DFT results

C21H14FIO2S (space group P-1, #2); r²SCAN+rVV10; formation energy per atom: -0.1 eV/atom
La12Ag5In (space group Immm, #71); r²SCAN; volume per atom: 32 Å^3/atom
LiScOSe (space group I-4m2, #119); r²SCAN; hole effective mass mh* in the (001) plane: 0.43 m_e
Ag2MgGeS4 (space group I-4, #82); r²SCAN; band center ε_3p − E_VBM of occupied S states: -2.82 eV